First-principles data

Q: What does r2SCAN give for monoclinic Mg₃Sn₃Se₄Te₂ (C2/m)?
A: The density of states within about 0.4 eV of the Fermi level is 0.057 states/eV per atom.